First-principles data

- ZnCd5B2P2O14 [P1]: r2SCAN mixing energy relative to Zn3BPO7 and Cd3BPO7 in the Cm structure 11.18 meV atom⁻¹
- Sc7NiCl12 [#148], Sc(i) (q = 0) defect, supercell of 40 atoms: r2SCAN displacement d_max of the most displaced host atom 0.209 Å
- LiW15 [#166], close dopant pair: PBEsol (remark: doubtful) pair interaction energy (negative = attractive) 0.213 eV
- (010) PbSn5Se6 surface [#12], film 6.3 angstroms in thickness: PBEsol surface energy σ 0.6 J m-2
- Hf2ZrIrAu2Al3 [#38], Hf(Al) (q = 0) defect (site 2 of 2), 36-atom supercell, referenced to the pure elements: r2SCAN formation energy E_f 1.3 eV
- (110) NiCuAl surface [#107], film 10.3 angstroms in thickness: PBEsol DOS within ~0.2 eV of E_F 0.486 states/eV per atom
- CdSn4Te5 [#139]: PET-OMat-S (machine-learned potential) volume 32 A^3/atom
- Pd5Te [C2/m], (110) surface, 9.2 Å film: MS-B86bl vacuum work function 4.7 eV
- MoNiB2, film with its surfaces parallel to the (001) planes, thickness: approx. 13 Å, indexing: ordered cell, substitution: Ir for outermost Ni: PBEsol calculated bandgap energy 0.0 eV
- HfZnAl2 [#123]: LDA DOS within ~0.4 eV of E_F 0.263 states/eV per atom
- Ag2Ga2SSe3 [P1]: HSE06 (remark: doubtful: it includes the strain energy of another functional's geometry) formation enthalpy -0.4 eV/atom
- Sn5Ge7 [P-4m2]: HSEsol DOS within ~0.4 eV of E_F 0.057 states/eV per atom